With r²SCAN shifted to the HSE06 gap, we obtain for AuNp(PO4)2 (P-1) a calculated onset above band gap of 0.04 eV, an onset of direct absorption at 10 per μm of 1.48 eV, a direct absorption at 589 nm of 16 per μm and an efficiency of an ideal solar cell 0.5 μm thick by direct absorption of 31.1 %.

Calculations on Tl3La2PuS6 (C2/m) with r²SCAN+rVV10 shifted to the HSE06 gap yield a calculated onset above band gap of 0.82 eV, an onset of direct absorption at 10 per μm of 3.76 eV, a direct absorption at 589 nm of 0.00 per μm and an efficiency of an ideal solar cell 0.5 μm thick by direct absorption of 2.9 %.

With r²SCAN+U shifted to the HSE06 gap, we obtain for Mn(PO4)(OH) (P-1) a calculated onset above band gap of 0.21 eV, an onset of direct absorption at 10 per μm of 3.41 eV, a direct absorption at 589 nm of 0.00 per μm and an efficiency of an ideal solar cell 0.5 μm thick by direct absorption of 6.0 %.

With r²SCAN shifted to the HSE06 gap + SOC, we obtain for BiHg4S2Cl5 (P21) a calculated onset above band gap of 0.00 eV, an onset of direct absorption at 10 per μm of 3.54 eV, a direct absorption at 589 nm of 0.00 per μm and an efficiency of an ideal solar cell 0.5 μm thick by direct absorption of 9.2 %.

Calculations on Nd6N3S4Cl (Pnma) with r²SCAN shifted to the HSE06 gap (remark: 4f levels left out) yield a calculated onset above band gap of 0.07 eV, an onset of direct absorption at 10 per μm of 3.36 eV, a direct absorption at 589 nm of 1.2 per μm and an efficiency of an ideal solar cell 0.5 μm thick by direct absorption of 20.2 %.

Calculations on TbYGeBr2 (P3m1) with r²SCAN+rVV10 shifted to the HSE06 gap (remark: 4f levels left out) yield a calculated onset above band gap of 0.46 eV, an onset of direct absorption at 10 per μm of 0.97 eV, a direct absorption at 589 nm of 33 per μm and an efficiency of an ideal solar cell 0.5 μm thick by direct absorption of 9.1 %.

With r²SCAN shifted to the HSE06 gap, we obtain for CsCuF5 (Immm) a calculated onset above band gap of 0.10 eV, an onset of direct absorption at 10 per μm of 2.60 eV, a direct absorption at 589 nm of 0.00 per μm and an efficiency of an ideal solar cell 0.5 μm thick by direct absorption of 10.2 %.

With r²SCAN+U shifted to the HSE06 gap, we obtain for Sr2MnHfO6 (P4/mmm) a calculated onset above band gap of 0.22 eV, an onset of direct absorption at 10 per μm of 2.24 eV, a direct absorption at 589 nm of 1.1 per μm and an efficiency of an ideal solar cell 0.5 μm thick by direct absorption of 20.8 %.